When tetragonal InBiTa$_{2}$O$_{8}$ (#82) is calculated with mBJ (remark: doubtful), the conduction-band effective mass is 1.29 m₀. We ran SCAN+rVV10 on monoclinic Cs$_{2}$PbHfSe$_{4}$ (#10) and found that its conduction-band effective mass is 0.52 m₀. When C10H4O2Se4 (P-1) is calculated with r2SCAN+rVV10, the conduction-band effective mass is 2.44 m₀. We ran r2SCAN+D3(BJ)-ATM on tetragonal Ba$_{2}$GaNbO$_{6}$ (#123) (uniaxial [100] strain of -2.4%) and found that its conduction-band effective mass is 0.44 m₀. When Bi2Si3O9 (P63/m) (+1.5% biaxial strain in the (10-10) plane) is calculated with DFT-r2SCAN, the conduction-band effective mass is 0.82 m₀. We ran HSE12s on orthorhombic Pb$_{3}$O$_{4}$ (#55) (+0.5% (001) biaxial strain) and found that its conduction-band effective mass is 0.47 m₀. When tetragonal AgAlGeO$_{4}$ (#82) (+1.2% (001) biaxial strain) is calculated with DFT-PBEsol, the conduction-band effective mass is 0.55 m₀. When tetragonal CBr$_{4}$ (#121) (at 2 GPa) is calculated with HSE06+D3, the conduction-band effective mass is 1.02 m₀.